Computed values

α-bismuth selenide, conduction-band electrons
functional: PBEsol on HSE06 bands with spin–orbit coupling
remark: The mobility isn't shown to be converged with the carriers' mesh of wavevectors
effective density of states at 300 K: 0.19 ×10¹⁹ per cm³
modelled Seebeck coefficient at 1e18 per cm3 at 300 K: -270 μV/K
modelled highest power factor at 300 K: 14 μW/(cm K²)
electronic permittivity: 18.1
static permittivity: 52.7
highest phonon energy: 22 meV